Computed values

BiHg₄Ca₂Ba₂Sb₃ [Cm, No. 8] | optB88-vdW | density of electronic states g(E) within roughly 0.4 eV on either side of the Fermi level 0.323 states/eV per atom